First-principles data

gaseous SiEtF3, name: ethyltrifluorosilane | binary-encounter-Bethe (BEB) theory on G0W0 levels//ωB97X-D3(BJ) (remark: not checked against measurements) | total cross section for ionization by electron impact at 15 eV: 0.350 Å² | total cross section for ionization by electron impact at 20 eV: 2.15 Å² | total cross section for ionization by electron impact at 30 eV: 5.82 Å² | total cross section for ionization by electron impact at 50 eV: 9.44 Å² | total cross section for ionization by electron impact at 70 eV: 10.7 Å² | total cross section for ionization by electron impact at 100 eV: 11.0 Å²
gaseous ScF3, name: scandium trifluoride | binary-encounter-Bethe (BEB) theory on G0W0 levels//ωB97X-D3(BJ) (remark: not checked against measurements) | total cross section for ionization by electron impact at 15 eV: 0.0559 Å² | total cross section for ionization by electron impact at 20 eV: 1.30 Å² | total cross section for ionization by electron impact at 30 eV: 3.29 Å² | total cross section for ionization by electron impact at 50 eV: 5.41 Å² | total cross section for ionization by electron impact at 70 eV: 6.39 Å² | total cross section for ionization by electron impact at 100 eV: 6.86 Å²